DFT results

Zr3AlC (Pm-3m, cubic) by r²SCAN => magnetic moment 0.00 μB/atom
La4S3 (Cmmm, orthorhombic) by r²SCAN => magnetic moment 0.00 μB/atom
simple cubic P by r²SCAN+rVV10 => magnetic moment 0.00 μB/atom
Ba3Mn2RuO9 (Cm, monoclinic) by r²SCAN+U => magnetic moment 0.00 μB/atom